Simulation summary

When the etch step (*Si)2(*SiH)Si(OH) + H2O(g) + NH3(g) → (*Si)(*SiH)Si(OH)2 + *SiH + NH3(g) (H2O breaking the Si-Si back bond, with NH3 as the proton's relay) on H-terminated Si(100)-(2×1) (one H per dimer atom) (1.18 nm² slab model) is calculated with r²SCAN+rVV10, the Δμ per cell along the outward normal (final minus initial surface, any gaseous product removed) is -0.05 e Å. We ran r²SCAN-D4//ωB97X-D3(BJ) on gaseous HfCp2F2 (name: bis(cyclopentadienyl)difluorohafnium) (remark: not checked against measurements; more diffuse functions might bind the anion more; the ion is at best metastable) and found that its anion vertical detachment energy is 0.33 eV. We ran DFT (r2SCAN) on AlN with the flat-layer hexagonal structure, held unbuckled (unstrained) and found that its cell parameter a is 3.293 angstrom and its unit-cell parameter c is 4.139 angstrom. When oxygen-site fluorine (FO) in hexagonal La2O3 (space group #164) (charge 0, spin 1/2, on the O site with 6 La at a mean 2.73 Å, about C3v symmetry, nucleus: La with 7 O at 2.37 to 2.86 Å, with the most spin, mean of 3 alike) is calculated with DD-PBE0 on HSE06 geometries (remark: hardly checked against measurements for such a metal; this charge is never the stable one; the defect's images may have set the spin's place; the orbital term is left out, and may be large; the isotropic part lacks core polarization), the isotropic part of the ¹³⁹La hyperfine tensor is -5.12 MHz and the ¹³⁹La dipolar hyperfine term A_dip (A∥ = A_iso + 2A_dip) is 5.60 MHz. We ran RPBE//rev-vdW-DF2 on adsorbed layer of W atoms on Si-terminated tetragonal WSi2(112) (lateral cell area: 1.24 nm²) (remark: not checked against measurements; the surface itself rearranges; at best metastable in rev-vdW-DF2; lies above a mixture of thinner and denser layers in rev-vdW-DF2) and found that its mean energy of formation per adsorbate from W(s) at 6.4 per nm² is 1.03 eV. When Al8Mo3 (space group #12) (orientation-averaged, single crystal, diffuse surface scattering (p = 0)) is calculated with r²SCAN + a Boltzmann size-effect model (remark: not checked against measurements; its bulk resistivity comes from a calculation that missed its lab check; it has a gap in HSE06, so may be no metal), the thin-film resistivity at 295 K and 5 nm thickness is 782 micro-ohm cm, the thin-film resistivity at 295 K and 10 nm thickness is 547 micro-ohm cm, the thin-film resistivity at 295 K and 20 nm thickness is 408 micro-ohm cm and the thin-film resistivity at 295 K and 50 nm thickness is 309 micro-ohm cm. We ran HSE06 on r²SCAN geometries on an O atom (bonded to 2 In and 2 Zn; 3.86 Å from the defect) at an O vacancy (charge +2; the missing O was bonded to 1 In, 1 Ga and 2 Zn; nearest metals In at 2.2 Å, Ga at 2.4 Å, Zn at 2.4 Å, Zn at 2.5 Å and In at 3.6 Å) in InGaZnO4 (amorphous, quench rate = 270 K/ps) (remark: such values missed their lab check; a learned potential made the glass; the sign means little, as η is near 1) and found that its ¹⁷O QCC (C_Q) is -3.90 MHz. We ran HSE06 ΔSCF on r²SCAN+rVV10 geometries on a Cl atom (in ClHf; bonded to Hf) of the adsorbed product of the step O-H* + (O)2HfCl2* → (O)3HfCl* + HCl (earlier: HfCl4 binds at O-H and loses Cl as HCl, then the grafted group loses Cl as HCl to another O-H) on hydroxylated α-Al2O3(0001) surface with 15.3 bridging OH groups per nm² (adsorption density 0.73 nm⁻²) (remark: its lab check passed, but had no case like this; the product may have lower forms) and found that its BE(Cl 2p3/2) relative to E_vac of the surface prior to adsorption (single-line experimental calibration) is 203.06 eV. When the dissociation of adsorbed SiF3N(CH3)2 into adsorbed N(CH3)2 and SiF3 on the Si-terminated CoSi2(111) surface is calculated with r²SCAN+rVV10//rev-vdW-DF2 (remark: the same calculation in rev-vdW-DF2 missed its lab check; only an estimate, as no saddle converged), the E_a from the adsorbed reactant is 0.95 eV and the transition-state energy relative to the gas-phase reactant is 0.33 eV. We ran ωB97X-D3(BJ) on gaseous CF3COOH (name: trifluoroacetic acid) and found that its shortest C–F bond is 1.327 angstrom, its maximum C–F bond length is 1.339 angstrom, its r(C-C) is 1.550 angstrom, its shortest C–O bond is 1.193 angstrom, its maximum C–O bond length is 1.334 angstrom and its distance between bonded oxygen and hydrogen atoms is 0.969 angstrom. When TiCl4 on an unsupported h-BN monolayer (undissociated, 0.74 molecules/nm²) is calculated with rev-vdW-DF2//r²SCAN+rVV10 (remark: not checked against measurements), the ΔE_ads (negative means binding) is -0.36 eV. When monoclinic HfO2 (P21/c) alloyed with Al and Ta at 6.25% and 6.25% of the metal sites, respectively (relaxed lattice parameters and positions (zero stress), one Hf28Al2Ta2O64 SQS, no configurational averaging) is calculated with DFT (r2SCAN) (remark: not checked against measurements), the ε_∞ (mean) is 4.55. We ran r²SCAN molecular dynamics on one impact of a neutral 35 eV Ar atom on free sheet of graphene (incident along the normal, aimed at a point 0.1 Å from the middle of the widest gap between the top atoms, on a line that passes 1.32 Å from C at the top and 1.36 Å from C at the top, slab at 0 K, depths below the host's highest atom, negative above it) (remark: one trajectory, not a mean) and found that its kinetic energy of the target slab 1 fs into the simulation is 0.00 eV, its kinetic energy of the target slab 6 fs into the simulation is 0.00 eV, its kinetic energy of the target slab 11.1 fs into the simulation is 0.08 eV, its kinetic energy of the target slab 16.8 fs into the simulation is 1.86 eV, its kinetic energy of the target slab 19.7 fs into the simulation is 4.49 eV and its kinetic energy of the target slab 31.8 fs into the simulation is 16.77 eV. When hexagonal AlN (layered, sheets fixed flat) with an average In cation-site occupancy of 16.7% and the dopants in successively filled adjacent layers perpendicular to c (supercell of Al40In8N48, σ_ij = 0 for all components) is calculated with r²SCAN+rVV10, the Al effective coordination number is 4.5, the average bond length of Al is 1.964 angstrom, the In effective coordination number is 4.2, the average bond length of In is 2.074 angstrom, the N effective coordination number is 4.3 and the average bond length of N is 1.976 angstrom. We ran CCSD(T)//ωB97X-D3(BJ) on I atom loss from gaseous SnH3I to form SnH3 (remark: not checked against measurements) and found that its bond dissociation energy (BDE) at 0 K is 2.72 eV. When HfO2:Ca (3.12 cat%) in the monoclinic P21/c phase with compensating V_O on 1.56% of sites (ε_xx = ε_yy = +3% referred to the polar phase's (111) plane, this phase's own lowest-energy orientation, one SQS realization, Hf31CaO63) is calculated with HSE06 on r²SCAN+rVV10 geometries (remark: not checked against measurements), the total energy difference with respect to the Pca2_1 ferroelectric film is -39.0 meV per formula unit.